| Compound | Space group | Method | Compression modulus [GPa] |
|---|---|---|---|
| Hf5CSb3 | P63/mcm | r²SCAN | 130 |
| SrMg2Ag4 | I4/mmm | GGA-PBEsol | 61 |
| Ta3Ru5B2 | P4/mbm | r²SCAN+rVV10 | 312 |
| Gd8TaNb7O32 | C2 | r²SCAN | 146 |
| Mg2BN2Br | C2/c | r²SCAN | 75 |
| Mg7Pd2Ga2 | C2/m | r²SCAN | 66 |
| Li3NiMn3O8 | P-1 | r²SCAN+U | 115 |
| Ba3Ti3O8 | C2/m | r²SCAN+rVV10 | 149 |